First-principles data

compound & symmetry & case & method & remark & result \\
\hline
K2Hg3F8 & C2/m & - & Boltzmann equation in the hybrid HSE06 & - & mean ratio of phonon linewidth to phonon frequency at room temperature from the Boltzmann equation with HSE06 force constants 18.72 % \\
InSbTe3 & R3m & temperature: 300 & Boltzmann equation in the hybrid HSE06+D3 & - & mean ratio of phonon linewidth to phonon frequency at room temperature from the Boltzmann equation with HSE06 force constants 4.09 %; coherence fraction κ_C/κ_L at room temperature (HSE06, BTE) 13.40 % \\
α-sodium vanadium trioxide & - & temperature: 300 & Boltzmann equation in the hybrid HSE06 & - & mean ratio of phonon linewidth to phonon frequency at room temperature from the Boltzmann equation with HSE06 force constants 8.46 % \\
cubic C5N4 & I-43m & - & Boltzmann equation in the hybrid HSE06+D3 & relaxed again into space group R3c, with a volume 19% smaller than its try's & mean ratio of phonon linewidth to phonon frequency at room temperature from the Boltzmann equation with HSE06 force constants 52.89 % \\
trigonal CoAs2O6 & P-31m & temperature: 300 & Boltzmann equation in the hybrid HSE06 & - & mean ratio of phonon linewidth to phonon frequency at room temperature from the Boltzmann equation with HSE06 force constants 0.93 %; coherence fraction κ_C/κ_L at room temperature (HSE06, BTE) 1.30 % \\
tetragonal Sr4Bi2O & I4mm & - & Boltzmann equation in the hybrid HSE06 & - & mean ratio of phonon linewidth to phonon frequency at room temperature from the Boltzmann equation with HSE06 force constants 9.52 % \\
K3SbS3 & P213 & - & Boltzmann equation in the hybrid HSE06 & - & mean ratio of phonon linewidth to phonon frequency at room temperature from the Boltzmann equation with HSE06 force constants 10.23 % \\
K6SrCl8 & Fm-3m & - & Boltzmann equation in the hybrid HSE06 & - & mean ratio of phonon linewidth to phonon frequency at room temperature from the Boltzmann equation with HSE06 force constants 5.63 % \\
MnSO4 & Cmcm & temperature: 300 & Boltzmann equation in the hybrid HSE06 & - & mean ratio of phonon linewidth to phonon frequency at room temperature from the Boltzmann equation with HSE06 force constants 3.60 %; coherence fraction κ_C/κ_L at room temperature (HSE06, BTE) 12.00 % \\
tetragonal zircon bismuth vanadium tetraoxide & - & temperature: 300 & Boltzmann equation in the hybrid HSE06 & - & mean ratio of phonon linewidth to phonon frequency at room temperature from the Boltzmann equation with HSE06 force constants 11.36 % \\
MgHg4Te5 & I-4m2 & - & Boltzmann equation in the hybrid HSE06 & - & mean ratio of phonon linewidth to phonon frequency at room temperature from the Boltzmann equation with HSE06 force constants 4.78 % \\
AgSbTe & C2/m & - & Boltzmann equation in the hybrid HSE06 & - & mean ratio of phonon linewidth to phonon frequency at room temperature from the Boltzmann equation with HSE06 force constants 13.90 % \\
HoCrO3 & Pnma & temperature: 300 & Boltzmann equation in the hybrid HSE06 & - & mean ratio of phonon linewidth to phonon frequency at room temperature from the Boltzmann equation with HSE06 force constants 1.45 %; coherence fraction κ_C/κ_L at room temperature (HSE06, BTE) 3.78 % \\
monoclinic Ag2CdGeTe2Se2 & C2 & temperature: 300 & Boltzmann equation in the hybrid HSE06 & - & mean ratio of phonon linewidth to phonon frequency at room temperature from the Boltzmann equation with HSE06 force constants 8.79 % \\
monoclinic BaMn2O(AsO4)2 & C2 & temperature: 300 & Boltzmann equation in the hybrid HSE06 & - & mean ratio of phonon linewidth to phonon frequency at room temperature from the Boltzmann equation with HSE06 force constants 1.95 %; coherence fraction κ_C/κ_L at room temperature (HSE06, BTE) 7.42 % \\
orthorhombic FeIrO4 & Cmmm & temperature: 300 & Boltzmann equation in the hybrid HSE06 & - & mean ratio of phonon linewidth to phonon frequency at room temperature from the Boltzmann equation with HSE06 force constants 1.20 %; coherence fraction κ_C/κ_L at room temperature (HSE06, BTE) 1.00 % \\
rhombohedral ordered Hg0.5Cd0.5Te0.5Se0.5 & R3m & temperature: 300 & Boltzmann equation in the hybrid HSE06 & - & mean ratio of phonon linewidth to phonon frequency at room temperature from the Boltzmann equation with HSE06 force constants 5.19 %; coherence fraction κ_C/κ_L at room temperature (HSE06, BTE) 3.72 % \\
monoclinic Pb2MgUO6 & P21/c & - & Boltzmann equation in the hybrid HSE06 & - & mean ratio of phonon linewidth to phonon frequency at room temperature from the Boltzmann equation with HSE06 force constants 8.96 % \\
monoclinic TlCoF5 & C2/c & temperature: 300 & Boltzmann equation in the hybrid HSE06 & - & mean ratio of phonon linewidth to phonon frequency at room temperature from the Boltzmann equation with HSE06 force constants 9.48 % \\
rhombohedral Mg2GaCr3S8 & R-3m & temperature: 300 & Boltzmann equation in the hybrid HSE06 & - & mean ratio of phonon linewidth to phonon frequency at room temperature from the Boltzmann equation with HSE06 force constants 0.87 %; coherence fraction κ_C/κ_L at room temperature (HSE06, BTE) 2.65 % \\
Ca2V3O8 & C2/m & temperature: 300 & Boltzmann equation in the hybrid HSE06 & - & mean ratio of phonon linewidth to phonon frequency at room temperature from the Boltzmann equation with HSE06 force constants 4.18 %; coherence fraction κ_C/κ_L at room temperature (HSE06, BTE) 12.50 % \\
tetragonal Ca4ZnO5 & I4 & - & Boltzmann equation in the hybrid HSE06 & - & mean ratio of phonon linewidth to phonon frequency at room temperature from the Boltzmann equation with HSE06 force constants 13.53 % \\
orthorhombic BaCu(AsO4)F & P212121 & temperature: 300 & Boltzmann equation in the hybrid HSE06 & - & mean ratio of phonon linewidth to phonon frequency at room temperature from the Boltzmann equation with HSE06 force constants 4.98 %; coherence fraction κ_C/κ_L at room temperature (HSE06, BTE) 41.44 % \\
tetragonal AgCuHgGeTe4 & I-4 & temperature: 300 & Boltzmann equation in the hybrid HSE06 & - & mean ratio of phonon linewidth to phonon frequency at room temperature from the Boltzmann equation with HSE06 force constants 4.14 % \\
K2NaCuF6 & Fm-3m & temperature: 300 & Boltzmann equation in the hybrid HSE06 & - & mean ratio of phonon linewidth to phonon frequency at room temperature from the Boltzmann equation with HSE06 force constants 23.07 % \\
trigonal cesium scandium double molybdate (CsScMo2O8) & P-3m1 & - & Boltzmann equation in the hybrid HSE06 & - & mean ratio of phonon linewidth to phonon frequency at room temperature from the Boltzmann equation with HSE06 force constants 24.11 % \\
rhombohedral YCr(BO3)2 & R-3 & temperature: 300 & Boltzmann equation in the hybrid HSE06 & - & mean ratio of phonon linewidth to phonon frequency at room temperature from the Boltzmann equation with HSE06 force constants 1.11 %; coherence fraction κ_C/κ_L at room temperature (HSE06, BTE) 2.27 % \\
rhombohedral ordered SiTe0.875Se0.125 & R3m & temperature: 300 & Boltzmann equation in the hybrid HSE06 & - & mean ratio of phonon linewidth to phonon frequency at room temperature from the Boltzmann equation with HSE06 force constants 1.75 % \\
tetragonal MgMnTe2 & P-4m2 & temperature: 300 & Boltzmann equation in the hybrid HSE06 & - & mean ratio of phonon linewidth to phonon frequency at room temperature from the Boltzmann equation with HSE06 force constants 1.00 %; coherence fraction κ_C/κ_L at room temperature (HSE06, BTE) 0.00 % \\
rhombohedral Ca2AsCl & R-3m & temperature: 300 & Boltzmann equation in the hybrid HSE06 & - & mean ratio of phonon linewidth to phonon frequency at room temperature from the Boltzmann equation with HSE06 force constants 11.94 % \\
tetragonal VBO4 & I-4 & - & Boltzmann equation in the hybrid HSE06 & - & mean ratio of phonon linewidth to phonon frequency at room temperature from the Boltzmann equation with HSE06 force constants 14.79 % \\
orthorhombic TlDy3Te2 & Immm & temperature: 300 & Boltzmann equation in the hybrid HSE06 & - & mean ratio of phonon linewidth to phonon frequency at room temperature from the Boltzmann equation with HSE06 force constants 0.72 %; coherence fraction κ_C/κ_L at room temperature (HSE06, BTE) 1.57 % \\